Computed values

Calculations on rhodium incorporated on the zinc sublattice in chalcopyrite ZnGeP₂ (x_Rh = 25%) with DFT (PBEsol) yield a calculated HOMO-LUMO energy gap ΔEHL of 0.000 eV.
With hybrid DFT (HSE06), we obtain for vanadium incorporated on the hafnium sublattice in SrHfO₃ [R-3c, no. 167] (1 in every 6 substituted) a calculated HOMO-LUMO energy gap ΔEHL of 2.641 eV, a net spin magnetic moment per cell of 1 μ_B and a largest single-site spin moment (m_max) of 0.857 μ_B.
Calculations on sulfur incorporated on the germanium sublattice (next to 4 Si) in ordered Si₀.₅Ge₀.₅ [Imm2, no. 44] (1 in every 16 substituted) with DFT (PBEsol) yield a calculated HOMO-LUMO energy gap ΔEHL of 0.000 eV.
Calculations on germanium incorporated on the bismuth sublattice (site 3 of 4) in BiBr [P-1, no. 2] (1 in every 16 substituted) with DFT (r2SCAN) yield a calculated HOMO-LUMO energy gap ΔEHL of 0.131 eV.
With r²SCAN+rVV10, we obtain for bromine incorporated on the sulfur sublattice in 1T-TiS₂ (x_Br = 25%) a calculated HOMO-LUMO energy gap ΔEHL of 0.000 eV.
With hybrid DFT (HSE06), we obtain for a neutral missing germanium atom (site 1 of 3) in ordered Sn₀.₅Ge₀.₅ [P2₁, no. 4] (24 atoms per supercell) a calculated HOMO-LUMO energy gap ΔEHL of 0.000 eV.
Calculations on nitrogen incorporated on the oxygen sublattice (site 5 of 6) in Cd₃InGaO₆ [R3m, no. 160] (x_N = 16.7%) with rev-vdW-DF2 yield a calculated HOMO-LUMO energy gap ΔEHL of 0.000 eV.
With WC, we obtain for a neutral missing calcium atom (5-fold site) in BaCa₃Pd [I4mm, no. 107] (25 atoms per supercell) a calculated HOMO-LUMO energy gap ΔEHL of 0.000 eV.
With DFT (PBEsol), we obtain for cadmium incorporated on the copper sublattice in CuInHfSe₄ [Imma, no. 74] (1 in every 4 substituted) a calculated HOMO-LUMO energy gap ΔEHL of 0.000 eV.
With DFT (r2SCAN), we obtain for a neutral missing niobium atom (site 4 of 4) in ordered NbAs₀.₅P₀.₅ [Cm, no. 8] (24 atoms per supercell) a calculated HOMO-LUMO energy gap ΔEHL of 0.000 eV.
Calculations on copper incorporated on the silver sublattice (5-fold site) in Ag₆SiSO₈ [I4₁/amd, no. 141] (1 in every 12 substituted) with PBE0 yield a calculated HOMO-LUMO energy gap ΔEHL of 1.904 eV.
Calculations on a neutral silicon antisite on the tin site (site 2 of 3) in ordered Sn₀.₃₇₅Ge₀.₂₅Si₀.₃₇₅ [P3m1, no. 156] (32 atoms per supercell) with DFT-LDA yield a calculated HOMO-LUMO energy gap ΔEHL of 0.000 eV.
Calculations on a neutral missing oxygen atom (site 2 of 8) in ordered AlTa₀.₅Nb₀.₅O₄ [Cm, no. 8] (36 atoms per supercell) with r²SCAN0 yield a calculated HOMO-LUMO energy gap ΔEHL of 3.264 eV.
With HISS, we obtain for iron incorporated on the sulfur sublattice in SO₃ [P2₁/c, no. 14] (1 in every 8 substituted) a calculated HOMO-LUMO energy gap ΔEHL of 4.036 eV, a net spin magnetic moment per cell of 2 μ_B and a largest single-site spin moment (m_max) of 0.795 μ_B.
With r²SCAN+D3(BJ), we obtain for a neutral Ga interstitial in Ga5N2As3 [C2] (30-atom cell) a calculated HOMO-LUMO energy gap ΔEHL of 0.000 eV.
Calculations on Cr substituting for V in Cs2VF6 [Fm-3m] (1 in 4) with hybrid DFT (HSE06) yield a calculated HOMO-LUMO energy gap ΔEHL of 0.687 eV, a net spin magnetic moment per cell of 5 μ_B and a largest single-site spin moment (m_max) of 1.998 μ_B.
Calculations on nitrogen incorporated on the oxygen sublattice (site 3 of 4) in ordered Mg₀.₇₅Cd₀.₁₂₅Zn₀.₁₂₅O [C2/m, no. 12] (x_N = 6.25%) with DSH yield a calculated HOMO-LUMO energy gap ΔEHL of 2.873 eV, a net spin magnetic moment per cell of 1 μ_B and a largest single-site spin moment (m_max) of 0.695 μ_B.
With hybrid DFT (HSE06), we obtain for a neutral missing germanium atom in CuCrGeS₄ [C2/m, no. 12] (28 atoms per supercell) a calculated HOMO-LUMO energy gap ΔEHL of 0.000 eV.
With DFT (PBEsol), we obtain for selenium incorporated on the arsenic sublattice (site 2 of 4) in In₆NPAs₄ [Pm, no. 6] (1 in every 8 substituted) a calculated HOMO-LUMO energy gap ΔEHL of 0.000 eV.
With hybrid DFT (HSE06), we obtain for a neutral phosphorus antisite on the gallium site (site 3 of 3) in In₃Ga₃P₂As₄ [P3m1, no. 156] (48 atoms per supercell) a calculated HOMO-LUMO energy gap ΔEHL of 0.000 eV.
Calculations on W substituting for V in Cu3V2O8 [P21/c] (1 in 4) with HISS (remark: not the ground state) yield a calculated HOMO-LUMO energy gap ΔEHL of 0.985 eV, a net spin magnetic moment per cell of 5 μ_B and a largest single-site spin moment (m_max) of 0.799 μ_B.
Calculations on boron incorporated on the germanium sublattice (4-fold site) in Ti₄Pt₃NiGe₄ [P-4m2, no. 115] (x_B = 25%) with hybrid DFT (HSE06) yield a calculated HOMO-LUMO energy gap ΔEHL of 0.000 eV.
Calculations on chromium incorporated on the calcium sublattice (11-fold site) in Ca₃SiO [Imma, no. 74] (1 in every 18 substituted) with DFT (PBEsol) yield a calculated HOMO-LUMO energy gap ΔEHL of 0.000 eV.
With WC, we obtain for a neutral gallium antisite on the niobium site in ordered NbGa₁.₅Al₁.₅ [P-4m2, no. 115] (32 atoms per supercell) a calculated HOMO-LUMO energy gap ΔEHL of 0.000 eV.
With DD-RSH-CAM, we obtain for titanium incorporated on the vanadium sublattice in Sr₂VN₃ [C2/c, no. 15] (1 in every 4 substituted) a calculated HOMO-LUMO energy gap ΔEHL of 0.000 eV, a net spin magnetic moment per cell of 1 μ_B and a largest single-site spin moment (m_max) of 0.258 μ_B.
With optB88-vdW, we obtain for a neutral Zn-on-Te antisite in Cd3ZnS3Te [P3m1] (32-atom cell) a calculated HOMO-LUMO energy gap ΔEHL of 0.054 eV.
With rVV10, we obtain for Cl substituting for Se (next to 3 Pt) in SnPt3S4Se4 [P-3m1] (25% Cl) a calculated HOMO-LUMO energy gap ΔEHL of 0.000 eV.
Calculations on arsenic incorporated on the tellurium sublattice in Ra₂TeF₂ [I4/mmm, no. 139] (1 in every 5 substituted) with HSEsol (remark: doubtful: the cell's symmetry or starting geometry may have kept it from a lower structure) yield a calculated HOMO-LUMO energy gap ΔEHL of 0.000 eV.
Calculations on Gd substituting for Ca in CaF2 [Pnma] (1 in 8) with DFT (r2SCAN) yield a calculated HOMO-LUMO energy gap ΔEHL of 0.000 eV.
Calculations on platinum incorporated on the silver sublattice in chalcopyrite AgAlS₂ [I-42d, no. 122] (1 in every 8 substituted) with RS-DDH yield a calculated HOMO-LUMO energy gap ΔEHL of 1.776 eV, a net spin magnetic moment per cell of 1 μ_B and a largest single-site spin moment (m_max) of 0.571 μ_B.
Calculations on sulfur incorporated on the selenium sublattice (site 1 of 3) in Hg₄Zn₂Se₃Te₃ [Pm, no. 6] (1 in every 6 substituted) with optB88-vdW yield a calculated HOMO-LUMO energy gap ΔEHL of 0.000 eV.
Calculations on Si substituting for P (site 2 of 3) in Ga7N4P3 [R3m] (16.7% Si) with WC yield a calculated HOMO-LUMO energy gap ΔEHL of 0.000 eV.